Calculations on the reaction SiH3N(CH3)2* → N(CH3)2* + SiH3* on Co/Si-terminated CoSi(100) precovered with 0.6 iPr-dad per nm² (1.56 nm² cell, iPr-dad: 1,4-diisopropyl-1,4-diazabutadiene) with harmonic transition-state theory on RPBE//rev-vdW-DF2 (remark: it may split as it lands; only an estimate, as no saddle converged; may be too fast, as any rise to the separated fragments isn't counted) yield a log10 k_fwd (s⁻¹) at 200 °C of 6.9, a log10 k_fwd (s⁻¹) at 300 °C of 8.0 and a log10 k_fwd (s⁻¹) at 400 °C of 8.9.
Calculations on the reaction Zr(CH3O)(MeCp)(CH3)* → Zr(CH3O)(CH3)* + (MeCp)* on Si-terminated ZrSi2(021) (axes c < a < b) with harmonic transition-state theory on optB88-vdW//rev-vdW-DF2 (remark: the same calculation in rev-vdW-DF2 missed its lab check on barriers) yield a log10 k_fwd (s⁻¹) at 200 °C of -4.8, a log10 k_fwd (s⁻¹) at 300 °C of -1.2, a log10 k_fwd (s⁻¹) at 400 °C of 1.4 and a log10 of the reverse rate coefficient in s⁻¹ per surface site at 300 °C, for unit coverages of the reacting species of 4.4.